Computed values

- Mg2Ag5Al in Pbam, orthorhombic: r²SCAN interband ε2 at 0.5 eV 57, interband ε2 at 0.75 eV 30, interband ε2 at 1 eV 15, interband ε2 at 1.25 eV 12, interband ε2 at 1.5 eV 16, interband ε2 at 2 eV 16